wurtzite aluminium nitride, Al-site Ca complexed with Al-site Zr, most stable configuration of each charge state | r²SCAN (remark: not checked against measurements) | charge-state +1 relaxation volume, Fermi level pinned to the valence band edge 20.1 Å³ | relaxation volume in charge state +1 with the Fermi level at the conduction band minimum 26.9 Å³ | strain derivative of the defect formation energy, dE_f/dε, for biaxial tension in the (001) plane, q = +1, E_F at the VBM -417 meV/% | lowest slope of formation energy vs. tensile strain among defect orientations, uniaxial stress along [100], charge +1, Fermi level at the valence band maximum -174 meV/% | strain coefficient of the formation energy (tension positive) for uniaxial loading along [100] with free lateral relaxation, most positive over orientations, charge +1, Fermi level at E_V -136 meV/%
adsorbate-free NiAl(110), ordered monolayer of the thiol C7H8S (R-SH → RS* + ½ H2, R = benzyl), 3.46 molecules/nm², 2 per cell | optB88-vdW on rev-vdW-DF2 geometries (remark: not checked against measurements; noisy by about 0.05 eV) | bare-substrate work function 4.88 eV
hexafluoroacetylacetone (enol) adsorbed on bare wurtzite ZnO(10-10), non-dissociative adsorption, θ = 0.75 nm⁻² | r2SCAN+rVV10 (remark: at best metastable, as a reacted form is lower in r2SCAN+rVV10) | E_def,surf 1.32 eV | ΔE_def of the adsorbate 2.51 eV | E_int between the deformed adsorbate and surface -5.84 eV | nonlocal correlation contribution to the adsorption energy (dispersion) -0.60 eV
a-In–Ga–Zn–O with cation ratio In:Ga:Zn = 1:3:2, Ga atom (bonded to 4 O and 1 H; to 4 O without the defect; 1.79 Å from the defect) at an O vacancy holding two H (charge 0; as two H on metals; the missing O was bonded to 1 Ga and 3 Zn; nearest metals Zn at 1.7 Å, Zn at 2.0 Å, Ga at 2.3 Å, Zn at 2.9 Å and Ga at 3.2 Å) | r²SCAN (remark: such values missed their lab check; a learned potential made the glass) | C_Q(⁷¹Ga) -20.4 MHz | asymmetry parameter of the nuclear quadrupole interaction 0.38
monoclinic hafnium(IV) oxide, Hf-site Mg complexed with Hf-site Ti, charge -1, spin 1/2, about C1 symmetry, nucleus: O with 2 Hf at 2.01 to 2.02 Å and 1 Mg at 2.09 Å, 2.7 Å from the atom with the most spin | r2SCAN on HSE06 geometries (remark: this charge is never the stable one) | ¹⁷O C_Q 1.49 MHz | ∫(ρ↑ − ρ↓) dV over the atom's Voronoi cell 0.071 electrons
RuSi (space group Pm-3m), Sn migration by the vacancy mechanism, on Si's site, paired with a vacancy of Si | RPBE on r2SCAN geometries (remark: not checked against measurements) | E_b(solute–vacancy), with E_b > 0 for attraction 0.35 eV
gas-phase reaction MoH2(O)Cl2 + H2 → MoH3(O)Cl + HCl | r2SCAN-D4//ωB97X-D3(BJ) (remark: the same calculation in ωB97M-V missed its lab check on transition metals' reaction enthalpies) | ΔH of reaction at 298 K 90.3 kJ mol⁻¹
diamond cubic elemental silicon, substitutional Bi atom complexed with a substitutional Te atom, charge 0, spin 1/2, about C3v symmetry, nucleus: Si with 4 Si at 2.34 to 2.36 Å, 5.74 Å from the atom with the most spin, mean of 3 alike | PBEsol on HSE06 geometries (remark: probably depends on the cell's size) | ∫(ρ↑ − ρ↓) dV over the atom's Voronoi cell 0.005 electrons
TiC (space group Fm-3m), V on Ti's site, rich limits set by the pure elements or spontaneous vacancies, ignoring other compounds | RPBE on r2SCAN geometries (remark: not checked against measurements) | solution energy of V under Ti-rich conditions, relative to bulk V -0.59 eV | solution energy of V under C-rich conditions, relative to bulk V -1.09 eV
AlI3 adsorption on Al-terminated θ-phase CuAl2(001) bearing 2.2 preadsorbed 1,1,1,5,5,5-hexafluoroacetylacetonate ligands per nm², 1.83 nm² cell, hfac: hexafluoroacetylacetonate | rev-vdW-DF2 (remark: this method missed its lab check on clean surfaces; the surface itself rearranges; the layer rearranges into a higher form than its reference, and a lower one may exist; an adsorbed state may be short-lived; the layer has a lower arrangement that the search missed; the search may have missed a lower arrangement of the layer) | adsorption energy, with more negative values meaning stronger binding -0.86 eV
hafnium metal (space group P6_3/mmc), vacancy-assisted Os migration, substitutional on the Hf site, paired with V_Hf | r²SCAN | transition-state osmium magnetic moment 0 μ_B | relaxation volume ΔV_rel at the transition state -15.1 Å³ | closest Os-Hf contact in the saddle-point configuration 2.51 Å
tantalum(III) nitride (space group P-6m2), vacancy-assisted Rh migration, substitutional on the N site, paired with V_N | PBEsol on r2SCAN geometries (remark: not checked against measurements; activation energies built on it missed their lab check) | in-plane migration barrier, (001) plane 3.82 eV | E_m (3D), upper bound 4.63 eV | highest saddle-point energy for solute jumps, relative to the most stable solute–vacancy pair 3.82 eV
ordered inverse spinel dizinc stannate (space group P4_122), interstitial As atom, growth conditions chosen to minimise the dopant's formation energy, As chemical potential 0 eV referenced to the element | r2SCAN with HSE06 band edges + a hydrogenic model with r2SCAN's band mass (remark: a lower state may be missing; not checked against measurements) | formation energy in the 0 charge state with the Fermi level at the valence band maximum 5.33 eV
F-terminated m-ZrO2(-111) (18.0 F nm⁻²), ligand transfer F* + AlCl(CH3)2 → Cl* + AlF(CH3)2, which hands Cl to a top Zr atom (originally bonded to 5 F and 3 O; already with 2 Cl in place of as many F), surface area of 1.33 nm² per cell | rev-vdW-DF2//r2SCAN+rVV10 (remark: r2SCAN+rVV10 missed its lab check on barriers; a more strongly bound state lies off this path; the ligand ends on another atom; the starting surface has a lower form; the surface is metastable, as it has a lower form) | highest overall barrier between any state and a later state, with the desorption step counted 1.26 eV
quartz (silicon(IV) oxide) (space group P3_221), O-site C complexed with Si-site Ge, most stable configuration of each charge state | HSE (remark: the supercell may bias an open shell's anisotropy; its two charges lie on unlike sites or axes; not checked against measurements) | (-1/-2) charge transition level above the VBM at -1.5% hydrostatic volume change 5.691 eV | (-1/-2) charge transition level above the VBM at +1.5% hydrostatic volume change 5.709 eV | thermodynamic transition level ε(-1/-2) relative to the valence band maximum under -2% biaxial strain in the (001) plane 5.677 eV | thermodynamic transition level ε(-1/-2) relative to the valence band maximum under +2% biaxial strain in the (001) plane 5.712 eV | (-1/-2) charge transition level above the VBM at -1% strain under uniaxial stress along [100], most favorable defect orientation 5.670 eV | (-1/-2) charge transition level above the VBM at +1% strain under uniaxial stress along [100], most favorable defect orientation 5.692 eV
silicon carbodiimide nitride (space group Aea2), Si-site Be | r²SCAN (remark: this charge state isn't settled) | net atomic charge of Be from Bader analysis, defect charge state +2 1.75 e
atomic nitrogen overlayer on the rhodium (100) surface, in-plane cell area 1.16 nm² | RPBE//rev-vdW-DF2 (remark: the surface itself rearranges; at best metastable in rev-vdW-DF2; may be far too high, as forms that rebuild the surface were set aside) | E_form per adsorbate (mean, 15.5 nm⁻², N2(g) reference) 0.94 eV
H-containing amorphous SiOCN (11 at.% H, simulated as Si40O40N18C10H14), reaction Si-O + HCl → Si-Cl + H-O of one molecule with one Si-O bond, reaction at the bond whose TS lies lowest of those examined | r2SCAN+rVV10 (remark: barely checked against measurements; the glass is a bond-switching model; probably about 0.2 eV too low, to judge by coupled cluster on molecules) | barrier height from the molecule's lowest-energy configuration adjacent to the bond 0.89 eV
normal spinel magnesium aluminium oxide, interstitial Li atom, using elemental reference phases for the atomic chemical potentials | rev-vdW-DF2 with HSE06 band edges (remark: a lower state may be missing; not checked against measurements) | defect formation enthalpy with the Fermi energy at midgap 0.38 eV | ground-state defect charge for E_F − E_V = E_g/2 1 e
bare anatase-phase TiO2 (101) substrate, C atom (in C9H21O3Ti; bonded to H, O and 2 C; C-O 1.45 Å, C-C 1.51 to 1.52 Å; one of 2 alike) of the adsorbed product of the step Ti(OiPr)4 → Ti(OiPr)3* + OiPr*, coverage = 0.86/nm2 | r2SCAN ΔSCF on r2SCAN+rVV10 geometries (remark: not checked against measurements; the product may have lower forms) | core-level C 1s binding-energy shift (relative to C bonded to H, O and 2 C in gaseous Ti(OiPr)4) 0.20 eV | initial-state part of the C 1s shift (relative to C bonded to H, O and 2 C in gaseous Ti(OiPr)4) 1.35 eV | final-state (screening) part of the C 1s shift (relative to C bonded to H, O and 2 C in gaseous Ti(OiPr)4) -1.15 eV
gas-phase dissociation Ti(SiH3)(NMe2)3⁺ (rearranged) → Ti(SiH3)(NMe2)2 + NMe2⁺ (rearranged) | ωB97M-V//ωB97X-D3(BJ) (remark: not checked against measurements) | D(0 K) 3.36 eV
product complex of the gas-phase abstraction Ru(C6H6)(chd) + F → Ru(cyclo[CH2CHCHCHCHCH])(C6H6) + HF, doublet; chd: 1,3-cyclohexadiene | PBE0-D3(BJ)//ωB97X-D3(BJ) (remark: not checked against measurements) | H − H(separated reactants) at 298 K -232.0 kJ mol⁻¹
Si3≡Si• dangling bond near the HfSiO4/Si(001) interface, 0.6 Å into the Si from interface 1, the upper (001) face of Si against HfSiO4, total charge 0, reaction: Si-H + H2O → Si-OH + H2 | r2SCAN+rVV10 (remark: one path at one site in one model; not checked against measurements) | E(initial) w.r.t. isolated passivated site (q = 0) + gas-phase H2O -1.19 eV | energy of the transition state with respect to a lone neutral passivated site and a free H2O molecule 0.84 eV | E_final − [E(isolated neutral passivated site) + E(H2O, gas)] -0.55 eV
H-covered Ge(110), reaction GeCl4(g) + H* → GeCl3* + HCl(g) (exchange with a surface group; the two bonds swap partners) at a surface Ge atom, 1.36 nm² cell | transition-state theory on rev-vdW-DF2//r2SCAN+rVV10 (remark: not checked against measurements) | log rate (base 10, s⁻¹ per free site) with the gas at 1 Torr as the initial state, at 300 °C -11.2 | log rate (base 10, s⁻¹ per free site) with the gas at 1 Torr as the initial state, at 400 °C -9.1 | log rate (base 10, s⁻¹ per free site) with the gas at 1 Torr as the initial state, at 500 °C -7.5 | log10(k/s⁻¹) from the adsorbed state at 300 °C -2.3 | log10(k/s⁻¹) from the adsorbed state at 400 °C 0.1 | log10(k/s⁻¹) from the adsorbed state at 500 °C 1.9